Calculated properties

monoclinic ZrSSe in #11; rVV10; lowest optical phonon at the zone centre (negative if imaginary): 63.40 cm⁻¹
tetragonal Y3RuNi2 in #123; DFT (r2SCAN); resistivity times mean free path, ρλ (along c): 9.881 10⁻¹⁶ Ω m²
orthorhombic BAlIn2N3P in #38; PET-OMat-S (machine-learned potential); volume: 13.6 Å³ per atom
tetragonal YRu2B2 in #139; DFT (r2SCAN); bulk modulus: 127 GPa